Computed values

AgBiF4 [I41md], (100) surface, 11.5 Å film; HSE06; computed band gap 3.82 eV
1T-PtSe<sub>2</sub>, Pt-site Sb, site fraction 1/9; r2SCAN (remark: doubtful: it includes the strain energy of another functional's geometry); substitutional energy 0.95 eV
MgGa<sub>2</sub>, film with its surfaces parallel to the (0001) planes, ≈10 Å thick, Ga → Al substitution at the outermost Ga sites; HSE06 (remark: doubtful); density of states N(E) averaged over approximately E<sub>F</sub> ± 0.2 eV 0.398 states/eV per atom
Mn<sub>3</sub>Zn<sub>2</sub>Ga<sub>2</sub> [C2/m]; PBEsol; polycrystalline P-wave velocity 4.681 km s⁻¹; transverse wave speed c<sub>T</sub> in a polycrystalline solid 2.386 km s⁻¹; Θ<sub>D</sub> (elastic) 337.4 K
AuBe5-type UPt<sub>5</sub>, Pt-site Au (6-fold site), doped with 5% gold; PBEsol; a-axis lattice constant 7.403 Å; ⟨d<sub>NN</sub>⟩ (dopant site, 6-fold coordination) 2.632 Å; ΔV/V (per-atom volumes) 0.594 %
HfCo<sub>4</sub>Ga<sub>3</sub> [P4/mmm]; PBEsol; reflectance at 589 nm 52.12 %; refractive index at 589 nm 3.420; imaginary part of the refractive index at 589 nm 3.005; refractive index at 193 nm 1.974; imaginary part of the refractive index at 193 nm 2.351
Mg3HfTi2N6 [C2/m], neutral N interstitial, 48-atom cell; r²SCAN0; computed largest energy gap near the Fermi level 2.109 eV; computed E<sub>gap</sub> (HOMO-LUMO) 2.109 eV; net magnetic moment of the simulation cell (spin only) 1 Bohr magnetons; largest local spin magnetic moment μ<sub>spin</sub> 0.284 Bohr magnetons
BaBiS<sub>2</sub>F(100) [P4/nmm], film thickness 10.3 Å; LDA; CBM depth below vacuum 4.49 eV
Zr<sub>8</sub>C<sub>4</sub>O<sub>3</sub> [C2/m], neutral O vacancy defect (site 1 of 2), 30-atom supercell, referenced to the pure elements; r2SCAN; defect formation energy 5.23 eV
Ba2GaSnAs [P21/m], (100) surface, 7.5 Å film; r2SCAN; CBM depth below vacuum 2.89 eV
LaTeO<sub>4</sub>F [C2/m]; r2SCAN; E<sub>form</sub> -2.28 eV per atom
K<sub>2</sub>HgCl<sub>4</sub> [C2/m]; r2SCAN; CBM effective mass 0.51 m_0
TaRu<sub>3</sub>Al<sub>2</sub>(110) [P4/mmm], film thickness 4.3 Å; r2SCAN; WF 4.70 eV
SrFeB(100) [P4/nmm], film thickness 5.5 Å; HSEsol (remark: doubtful); WF 3.03 eV
anti-CdI2-type Ti2O [P-3m1], P substituting for O, 1 in 9; MACE-MPA-0 (machine-learned potential); substitutional energy 3.99 eV
LaCu<sub>2</sub>InO<sub>4</sub>(11-20) [P-3m1], film thickness 7.2 Å; HSE06; IP 4.85 eV
BaCo2Si2 [I4/mmm], (100) surface, 7.8 Å film; v2-sregTM; density of states N(E) averaged over approximately E<sub>F</sub> ± 0.2 eV 0.970 states/eV per atom
BaZnSe<sub>2</sub>(101) [P4<sub>2</sub>/m], film thickness 12.8 Å; PBEsol; surface formation energy 0.34 J m⁻²
Cu<sub>2</sub>TeBr<sub>6</sub> [R-3]; HSE06+D3; computed band gap 2.48 eV
anatase (TiO<sub>2</sub>), Ti-site La, site fraction 1/10; PBEsol+U; net magnetic moment of the simulation cell (spin only) 1 Bohr magnetons; largest local spin magnetic moment μ<sub>spin</sub> 0.162 Bohr magnetons
IrGeSe, film with its surfaces parallel to the (001) planes, film thickness ~14 Å, plane indexed on the ordered lattice; HSE06; computed band gap 0.00 eV
NbVO<sub>5</sub>(010) [P2<sub>1</sub>/m], film thickness 7.4 Å; PBEsol; computed band gap 1.77 eV
Ag<sub>2</sub>Al(001) [C2/c], film thickness 9.2 Å; r2SCAN; mean nearest-neighbour (NN) spacing 2.795 Å; slab thickness between the outermost nuclei 7.114 Å; shortest nearest-neighbor distance 2.786 Å
AuAg<sub>12</sub>In<sub>2</sub>Sn [P4mm], neutral native Au interstitial, 32-atom supercell, referenced to the pure elements; vdW-DF (remark: doubtful: it includes the strain energy of another functional's geometry); defect formation energy 4.26 eV